Simulation summary

α-Si3N4, yttrium-for-silicon substitution (Y_Si), 6c site, 4-fold coordinated by nitrogen, average site–N distance 1.74 Å
functional: r2SCAN meta-GGA
remark: this charge state isn't settled
Bader charge of the Y atom in charge state +3: 2.14 e